| Crystal | Symmetry | System | Theory | Remark | E_vac − E_VBM [eV] |
|---|---|---|---|---|---|
| In4Ga2Te3Se3 | No. 8 | 2D slab, 1 layer | r2SCAN+rVV10 | doubtful | 5.5 |
| Sc2CF2 | No. 166 | 2D slab, 2 layers | vdW-DF3-opt1 | - | 5.3 |
| Ca4GeS5 | - | (100)-oriented film, about 9 Å thick (on the ordered crystal's own axes) | AM05 | - | 3.9 |
| SrCaSn | F-43m | (110) surface, 16.3 Å film | DFT (PBEsol) | - | 3.3 |